DFT results

## Hf₂ZrSe₃Te₃ (space group #156), neutral tellurium vacancy (site 3 of 3), 36-atom host supercell
PBE+D3(BJ) results
density of electronic states g(E) within roughly 0.4 eV on either side of the Fermi level: 0.327 states/eV per atom

## NbMoTaVS8 (space group Pmmm)
DFT (PBE) results
density of electronic states g(E) within roughly 0.4 eV on either side of the Fermi level: 0.644 states/eV per atom
spin polarization near EF: 12.96 %
maximum site-projected spin moment: 0.909 μB

## PtNiGeSi (space group #6), zinc atom occupying a platinum lattice site (next to 2 Ge, 2 Ni, 2 Pt and 4 Si), site fraction 1/8
DFT (PBE) results
density of electronic states g(E) within roughly 0.4 eV on either side of the Fermi level: 0.357 states/eV per atom

## BaFe₂PbO₆ (space group #123), fluorine atom occupying an oxygen lattice site (6-fold site), 16.7% F doping
DFT (PBEsol) results
density of electronic states g(E) within roughly 0.4 eV on either side of the Fermi level: 0.309 states/eV per atom
spin polarization near EF: -32.13 %
total magnetization of the cell: 6.864 μB
maximum site-projected spin moment: 2.853 μB